Q: What does DFT (r2SCAN) give for Y4RhSeS2 (space group P2/m)?
A: The mean interband ε2 from 800 to 2500 nm is 17.

Task: estimate the hybrid DFT (HSE06) result for tetragonal Pd5SnSe2 (space group #139).
Answer: calculated band gap 0.00 eV

Task: estimate the DFT (r2SCAN) result for orthorhombic W2RhIr5 (space group #38).
Answer: field gradient Vzz (Rh) -1.70 ×10²¹ V/m² and field gradient's asymmetry (Rh) 0.23

Task: estimate the hybrid DFT (HSE06) result for RbKIn2Br4 (space group P2/m).
Answer: calculated least direct gap 3.33 eV and calculated band gap with spin-orbit coupling 3.25 eV

Task: estimate the r²SCAN+rVV10 result for trigonal RbPbYCl6 (space group #163).
Answer: mean Bader charge (Rb) 0.88 e, mean Bader charge (Pb) 1.35 e, mean Bader charge (Y) 2.18 e and mean Bader charge (Cl) -0.74 e

Q: What does r²SCAN+rVV10 give for monoclinic Ra4RhI4 (space group #12)?
A: The states at the Fermi level is 0.27 per eV per atom.

Q: What does r²SCAN+rVV10 shifted to the HSE06 gap give for Rb2CePmS4 (space group P2/m) (remark: 4f levels left out)?
A: The onset of direct absorption at 1 per μm is 3.02 eV, the calculated onset above band gap is 0.16 eV, the onset of direct absorption at 10 per μm is 5.34 eV, the direct absorption at 589 nm is 0.00 per μm and the efficiency of an ideal solar cell 0.5 μm thick by direct absorption is 3.7 %.

Q: What does DFT (r2SCAN) give for stillwellite-type NdSiBO5 (space group #144)?
A: The volume is 11.2 Å³/atom.

Q: What does DFT (r2SCAN) give for orthorhombic Pb3PoO4Br2 (space group #38)?
A: The hole mass (along b) is 0.87 m_e, the hole mass (along a) is 0.98 m_e and the hole mass (along c) is 16 m_e.

Task: estimate the r²SCAN+rVV10 result for triclinic K(O2)4 (space group #1).
Answer: mean electron mass 3.70 m_e

Task: estimate the DFT (r2SCAN) result for cubic Ni3PdO (space group #221).
Answer: states at the Fermi level 0.73 per eV per atom

Task: estimate the r²SCAN+rVV10 result for orthorhombic SrCa2PbS4 (space group #74).
Answer: energy of formation -2.02 eV/atom

Q: What does r²SCAN+rVV10 give for C10H16MnO9S (space group P21)?
A: The quadrupole coupling size (S) is 42.7 MHz and the highest NQR line (S) is 22.8 MHz.

Task: estimate the r²SCAN+U+rVV10 result for tetragonal KMnBr2Cl (space group #123).
Answer: hole mass (in the ab plane) 1.1 m_e and hole mass (along c) 5.3 m_e

Q: What does DFT (r2SCAN) give for hexagonal SrNi6Ge4 (space group #187)?
A: The resistivity times mean free path along worst axis is 24.1 ×10⁻¹⁶ Ω m².

Task: estimate the DFT (r2SCAN) result for orthorhombic SbO(PO4) (space group #70).
Answer: energy above hull 45 meV/atom, cohesive energy 4.77 eV/atom, density 4.49 g/cm³ and formation energy with spin-orbit coupling -1.888 eV/atom